Computed values

LAK ΔSCF on r2SCAN geometries gives an Al atom (bonded to 4 O at 1.73 to 1.98 Å; 2.1 Å from the defect's centre; 3.6 Å into the amorphous Al2O3 from the electrode's outer plane) at an O vacancy (2.1 Å into the amorphous Al2O3 from the electrode's outer plane) in a stack of TiN(001)/a-Al₂O₃/TiN(001) stack with 5.2 extra O atoms per nm² (remark: atoms' shifts narrowly missed their lab check; one small model of the interface; the stack has a lower, rebuilt form; the frozen core made Al's shifts 12% off in test molecules) a XPS binding-energy shift of Al 2p from the same atom's defect-free value of 0.95 eV. r2SCAN ΔSCF gives an O atom (of a hydroxyl; neighbours In at 2.24 Å (which has 5 O), In at 2.25 Å (6 O), In at 2.26 Å (5 O); H at 1.023 Å; 1.02 Å from the defect) at an O vacancy holding two H (charge +2; as one H on metal and a hydroxyl; the missing O was bonded to 2 In and 2 Zn; nearest metals In at 1.9 Å, Zn at 2.1 Å, Zn at 2.2 Å, In at 2.6 Å and Zn at 3.7 Å) in amorphous In-Ga-Zn oxide (In:Ga:Zn = 5:1:3) (remark: a learned potential made the glass; without the cell's charged background, about 0.2 eV higher per unit of positive charge) an O 1s core-level shift (CLS) from the mean O binding energy in the pristine film of 1.10 eV. r²SCAN predicts that an O atom (bonded to 2 In and 2 Zn; 2.83 Å from the defect) at an O vacancy (charge 0; the missing O was bonded to 2 In and 2 Zn; nearest metals In at 1.5 Å, In at 2.0 Å, Zn at 2.5 Å, Zn at 2.9 Å and Zn at 3.0 Å) in amorphous In-Zn oxide (In:Zn = 1:3) (remark: not checked against measurements; a learned potential made the glass; includes a lasting rearrangement of the glass; with the core hole its sign may differ) has an O 1s binding energy shift without final-state effects, relative to the O average in the defect-free film of 0.41 eV and an initial-state oxygen 1s core-electron binding energy minus that of the same atom without the defect of 0.15 eV. dielectric-dependent r2SCAN hybrid on r2SCAN geometries gives Na_i at the threading screw dislocation (b = c) in zinc oxide [P6₃mc] (b = [0001], line direction [0001], lowest-energy core found, one defect every 10.4 Å along the line) (remark: the same calculation in r2SCAN missed its lab check in Si; the core shifts or is rebuilt, so it depends on the defects' spacing) a defect–dislocation binding energy for q = +1, positive for attraction of 2.13 eV. HSE06 ΔSCF on r2SCAN+rVV10 geometries gives an F atom (bonded to C) of intact adsorbed CH2F2 on a-HfO₂ with OH coverage of 6.7 nm⁻² (coverage = 0.84/nm2) (remark: not checked against measurements; one small patch, and a learned potential made the glass) an EB(F 1s) − EB(F 1s, F bonded to C in CH₂F₂ gas) of -1.08 eV. r²SCAN gives the O atom (of those within 4 Å) whose 1s level changes most at an O vacancy holding two H (charge 0) in amorphous 3:1:2 indium-gallium-zinc oxide (remark: such values missed their lab check; a learned potential made the glass; some sites include a lasting rearrangement of the glass) an average absolute ¹⁷O quadrupole coupling constant C_Q for 8 sites of 3.49 MHz, a minimum absolute nuclear quadrupole coupling constant C_Q of oxygen-17 among 8 sites of 1.62 MHz, a largest absolute ¹⁷O quadrupole coupling constant C_Q among 8 sites of 6.03 MHz and a 1σ spread in the magnitude of C_Q(¹⁷O) across 8 sites of 1.49 MHz. r2SCAN+rVV10 gives the reaction O-H* + Sn(OMe)4 → O-Sn(OMe)3* + MeOH (first ligand exchange) on α-cristobalite SiO₂(101) surface with 4.9 single silanol groups/nm² (in-plane supercell area of 1.63 nm²) a TS bond length of the new H-O bond of 1.26 angstrom, a TS bond length of the new Sn-O bond of 2.17 angstrom, a saddle-point distance R(O···H) of the bond broken in the reaction of 1.18 angstrom, a saddle-point distance R(Sn···O) of the bond broken in the reaction of 2.13 angstrom and a lower bound on the imaginary barrier frequency ω‡ of 799 1/cm. optB88-vdW//rev-vdW-DF2 gives the step Al(N,N'-dimethylacetamidinate)Cl₂* → AlCl₂* + N,N'-dimethylacetamidinate* on Al-terminated Ni₂Al₃(101̄1) (Me-amd: N,N'-dimethylacetamidinate) (remark: this method puts whole depositions too far uphill) a reaction energy with each species adsorbed separately of 0.24 eV. B3LYP-D4/C-PCM predicts that the third intermediate in the aqueous cleavage of the Si-N bond of Si(NH2)F2-NHSiH3 (a cluster model of silicon nitride) by HF with HCl (3 further explicit waters, etchant at 1 mol/L, its parts already together, associative path; at this point: adduct) has a r(Si–N_leaving) of 1.929 angstrom, an internuclear separation R(Si–O) of the new bond of 1.829 angstrom and a ∠(new bond, bond to LG) of 92 °. r²SCAN predicts that a free-standing (110) nanofilm (thickness 0.85 nm) of AlOs [Pm3̄m] (4-atomic-layer film with current flowing along [11̄0] at 300 K) (remark: not checked against measurements) has a Sharvin conductance per unit width with EF shifted by -0.2 eV of 11.0 G₀/nm, a Sharvin conductance per unit width with EF shifted by -0.1 eV of 11.1 G₀/nm, a Sharvin conductance per unit width with EF shifted by +0.1 eV of 10.6 G₀/nm and a Sharvin conductance per unit width with EF shifted by +0.2 eV of 9.89 G₀/nm. RPBE//rev-vdW-DF2 gives the reaction TaHCp2(NH)* + H* → TaCp2(NH)* + H2* on N-terminated ε-TaN(10-11) (remark: the barrier may be far too high, as the path may not begin at the reactant's lowest pose; the path's real top is probably higher; probably too high; only an estimate, as no saddle converged; a reactant or product has no intact minimum) an energy barrier measured from the isolated adsorbed reactants of 1.42 eV. HSE predicts that a palladium-for-hafnium substitution in ordered Hf₀.₅Zr₀.₅O₂ [P2₁] (atomically ordered alloy) has a zero-phonon transition energy for electron capture by the q = -1 defect of 2.99 eV, an E_rel (e⁻ capture at q = -1) of 1.18 eV, an average phonon energy for electron capture in charge state -1 of 60 meV, a lower bound on the HR factor for electron capture at charge -1 of 19.7, a classical activation energy for non-radiative electron capture by a centre of charge -1 of 0.69 eV and a PL band maximum ħω_max for radiative capture of a CBM electron in charge state -1 of 1.81 eV. r²SCAN gives the Mn_Cu + H_i defect complex in copper dialuminide [I4/mcm] (θ structure, 96-site cell, d = 1.60 Å, 3 host atoms neighbouring both, H with 3 Al neighbours) an excess relaxation volume of the pair over the two separated defects combined of -4.3 Å3, a maximum host-atom displacement of 0.17 angstrom, a net Bader charge of manganese of -1.54 e, a minimum Mn-Cu distance of 2.43 angstrom, a displacement of Mn from the ideal lattice site of 0.08 angstrom and a net Bader charge of hydrogen of -0.92 e. HSE gives C on O's site with added H near the interface of amorphous HfO2 on amorphous InGaZn4O7 (0.2 Å into the amorphous HfO2 from interface 1) (remark: one site in one model; includes a wider rearrangement of the stack; an unsure charge correction; its depth differs with its charge; the passivant doesn't stay bonded at the defect; not checked against measurements) an energy required to remove the H atom to a free neutral atom at fixed defect charge +5 of 3.56 eV, an energy released on binding a free H atom, with the Fermi level at the valence-band maximum of amorphous InGaZn₄O₇ of 4.65 eV and a binding energy of H relative to a free H atom (positive if bound), Fermi level at midgap of amorphous InGaZn₄O₇ of 3.42 eV. r2SCAN+rVV10 predicts that the reaction Si-H + HCl → Si-Cl + H2 of one molecule with one Si-H bond in amorphous SiCN:H dielectric whose H atomic fraction is 21% (represented by Si₄₆N₃₂C₂₆H₂₈) (one bond (1.5 Å) selected as representative, nearest neighbors of the attacked Si: H 1.50 Å, C 1.82 Å, C 1.84 Å, C 1.88 Å, leaving H bonded to 1 Si) (remark: not checked against measurements; the glass is a bond-switching model; other bonds change too; this glass's gap and easiest reactions may be those of defects) has an energy of the pre-reaction complex relative to the gas-phase molecule and the bare glass of 0.71 eV. PBE0-D3(BJ)//ωB97X-D3(BJ) gives gaseous TeMePh (name: methyl(phenyl)tellurium) (remark: not checked against measurements; the ion is at best metastable) an adiabatic electron affinity (AEA) with the anion as a loose complex of fragments of -0.01 eV and a vertical detachment energy of the anion (weakly bound fragments) of 2.12 eV. r2SCAN+rVV10 gives the band of the wag of SiH2 bonded to Ge and Si (mixed with the twist of SiH2 bonded to Ge and Si; rock of SiH3 bonded to Si; one mode per cell) at the reacting site after the step Si2H6(g) → Si2H5* + H* (at neighbouring atoms of two dimers in one row (bare Ge and bare Ge)) on clean Ge(001)-2×1 (2.6 nm² cell) (remark: the product may have lower forms) a vibrational frequency in the harmonic approximation of 667 1/cm and a harmonic wavenumber after deuteration (H → D) of 512 1/cm. PBEsol + harmonic transition-state theory on rescaled r2SCAN geometries and vibrations gives diffusion of interstitial chlorine in tantalum disilicide [P6₂22] ([001] direction, where diffusivity is lowest) (remark: not checked against measurements; one saddle of the network is mostly a move of host atoms, with an assumed prefactor; most of the impurity would be trapped at vacancies, so a measured diffusivity would be lower) a log10 of the diffusion coefficient in m²/s at 100 °C of -19.2, a log10 of the diffusion coefficient in m²/s at 400 °C of -13.9, a log10 of the diffusion coefficient in m²/s at 800 °C of -11.4, an Arrhenius activation energy Ea of diffusion at 400 °C of 0.88 eV and a base-10 logarithm of the Arrhenius prefactor for diffusion in m²/s at 400 °C of -7.3. r²SCAN gives an In atom (neighbours O at 2.12, 2.13 and 2.20 Å; H at 1.93 Å; nearest metal Ga at 2.85 Å; 1.93 Å from the defect) at an O vacancy holding one H (charge 0; as H on metal; the missing O was bonded to 2 In, 1 Ga and 1 Zn; nearest metals In at 2.0 Å, Zn at 2.2 Å, Ga at 2.4 Å, In at 2.9 Å and Ga at 3.5 Å) in amorphous 2:3:1 indium-gallium-zinc oxide (remark: not checked against measurements; a learned potential made the glass; it may ionize in a larger cell; this method's Ga and In couplings were 30 to 70% too small in two measured radicals; the isotropic part lacks core polarization; this form is never the stable one in HSE06) a ¹¹⁵In Fermi contact hyperfine coupling of 723 MHz, a ¹¹⁵In hyperfine coupling tensor principal component (smallest in magnitude) of 658 MHz, a middle eigenvalue of the In-115 hyperfine matrix (ordered by magnitude) of 664 MHz and an A_max(¹¹⁵In) (hyperfine principal value of largest magnitude) of 848 MHz. optB88-vdW//rev-vdW-DF2 predicts that the SiH₂Cl₂* → SiHCl₂* + H* step on Si-terminated CoSi₂(111) at a CO precoverage of 3.6 nm⁻² (in-plane cell area 1.12 nm²) (remark: not checked against measurements) has a reaction energy with each species adsorbed separately of -0.33 eV. r²SCAN gives nickel at the coincidence-lattice interface between Ru(0001) and the Ta-terminated (0001) face of WC-type TaN (one impurity atom per 1.01 nm², near-coincidence match of 16:13 surface cells, in-plane rotation 13.9°, misfit accommodated by straining TaN 2.2% and 2.2%) (remark: not checked against measurements; an idealized interface, with no sites tried inside the TaN) a solute binding energy at the most stable site relative to a substitutional site in bulk Ru, negative if bound of -0.73 eV. HISS predicts that interstitial hydrogen paired with a nitrogen-for-oxygen substitution in bixbyite indium oxide [Ia3̄] (spin magnetic moments of 1 and 0 μB in charge states +1 and 0, respectively, metastable in charge state 0) (remark: one charge is never the lowest (negative U); the host also self-traps holes; such values missed their lab check) has an emission linewidth at 0 K for hole capture by the 0 charge state of 0.47 eV. r2SCAN ΔSCF on r2SCAN+rVV10 geometries predicts that a surface Zr atom (bonded to 6 O, and to Cl of the adsorbate; 1.6 Å below the adsorbate-free surface's top heavy atom) beside the adsorbed product of the step O-H* + SiH2Cl2 → O-SiH2Cl* + HCl on hydroxylated monoclinic ZrO2(-111), with 4.5 bridging OH per nm² (coverage 0.75 per nm²) (remark: its lab check passed, but had no case like this; the product may have lower forms; less sure for a transition metal in a compound) has a ΔEB(Zr 3d5/2) relative to the substrate line of 0.01 eV, an initial-state term of ΔEB(Zr 3d5/2) relative to the substrate line of -0.07 eV and a screening component of the substrate-referenced zirconium 3d5/2 binding-energy shift of 0.08 eV. r2SCAN on HSE06 geometries gives a scandium-for-gallium substitution paired with a calcium-for-gallium substitution in gallium nitride (charge 0, spin 1/2, about C1 symmetry, nucleus: Ga with 4 N at 1.92 to 1.96 Å, 1.96 Å from the atom with the most spin, the lower in isotropic coupling's size of 2 such) (remark: the isotropic part lacks core polarization; in a test radical the isotropic part was over 25% off the all-electron value) an isotropic hf interaction constant a of ⁶⁹Ga of -88.7 MHz and a ⁶⁹Ga anisotropic hyperfine parameter b (A∥ = a + 2b) of 2.09 MHz.